Simulation summary

## Mg2Zn4Se4TeS (No. 8)
PET-MAD-S 1.6 (machine-learned potential) results
formation energy: -0.99 eV atom⁻¹